We ran LCBOP (force field) on a two-dimensional crystal of C (uniaxially strained in-plane by +2%, normal to a shortest lattice vector, remaining dimensions unchanged) and found that its minimum optical phonon frequency ω_min at the Γ point (imaginary modes negative) is 826.5 cm-1.

When NiTi (P4/mmm, no. 123) is calculated with DFT (PBE), the minimum optical phonon frequency ω_min at the Γ point (imaginary modes negative) is 200.7 cm-1.

When CuCdSb (F-43m) is calculated with DFT (PBEsol), the minimum optical phonon frequency ω_min at the Γ point (imaginary modes negative) is 109.2 cm-1.

We ran SevenNet-l3i5 (machine-learned potential) on CdO12PbSb4 (P-31m, no. 162) and found that its minimum optical phonon frequency ω_min at the Γ point (imaginary modes negative) is 57.97 cm-1.

We ran DFT (PBEsol) on Au4InBi (R3) and found that its minimum optical phonon frequency ω_min at the Γ point (imaginary modes negative) is -26.64 cm-1.

When Al3GaN4 (Pm-3m, no. 221) (under 9 GPa) is calculated with PET-OMat-S (machine-learned potential), the minimum optical phonon frequency ω_min at the Γ point (imaginary modes negative) is 217.6 cm-1.

When C4MoSi3 (P3m1, no. 156) is calculated with MACE-MPA-0 (machine-learned potential), the minimum optical phonon frequency ω_min at the Γ point (imaginary modes negative) is 96.32 cm-1.

We ran PET-OMat-S (machine-learned potential) on CuPd3 (Cmmm, no. 65) and found that its minimum optical phonon frequency ω_min at the Γ point (imaginary modes negative) is 76.98 cm-1.